First-principles data

r2SCAN meta-GGA gives boron diffusing interstitially in ZrSi2 (space group Cmcm, no. 63) (stable site: B on an Si site with the Si kicked out, topmost saddle for [001] hopping, B next to 2 Si, host Si pushed off-site) a nearest B–Si separation of 1.90 Å, a B–vacancy distance (vacancy on the nearest ideal Si site) of 1.19 Å and a B jump distance of 2.04 Å.